Simulation summary

| Compound | Space group | Theory | Formation enthalpy [eV/atom] |
|---|---|---|---|
| Z phase (TaCrN) | - | SCAN | -0.87 |
| Ge2SeTe | Pmm2 | PET-OMat-S (machine-learned potential) | -0.14 |